Computed values

r2SCAN with independent particles and HSE06's gap, at 400 nm run on NbBO4 [I4_1/amd], gap: HSE06, wavelength: 400, thickness: 500 finished: refractive index at 400 nm (for photon energies below the direct gap) = 2.39, refractive-index anisotropy Δn at 400 nm (when below the direct energy gap) = 0.053